r2SCAN gives monoclinic In1 N6 Sc2 Y3 in C2/m, monoclinic (+3.6% strain along the [010] axis, no transverse cell relaxation) (remark: doubtful) a mean electronic relative permittivity of 8.630 and a long-wavelength refractive index (mean over directions) of 2.938.

r2SCAN predicts that orthorhombic N5 P1 Rb2 in Fmmm, orthorhombic has a mean electronic relative permittivity of 2.661 and a long-wavelength refractive index (mean over directions) of 1.631.

PBEsol gives Sc3In3Ga2N8 in P2/m (+2.4% biaxial strain in the (010) plane, other dimensions held) (remark: doubtful) a mean electronic relative permittivity of 10.16 and a long-wavelength refractive index (mean over directions) of 3.188.

r2SCAN predicts that orthorhombic Ge1 Li2 Se2 Te1 in Imm2, orthorhombic ((001) plane strained biaxially by +3%, remaining dimensions unchanged) (remark: doubtful) has a mean electronic relative permittivity of 5.749 and a long-wavelength refractive index (mean over directions) of 2.398.